compound  case  method  minimum nonbonded Pd(ads)···H(surf) distance [Å]  largest Δd(Pd-C) on adsorption [Å]  maximum adsorption-induced C–C bond length change [Å]
(allyl)(cyclopentadienyl)palladium adsorbed on hydroxylated α-Al2O3(0001), with 15.3 bridging OH per nm²  molecular adsorption, coverage 0.73 nm⁻²  r2SCAN+rVV10  2.70  -0.090  -0.029